Within MS1, the (001) surface plane of YScPd (Pnma) (8.3 Å film) is found to have a D(E) averaged from about 0.2 eV below to about 0.2 eV above EF of 1.173 states/eV per atom.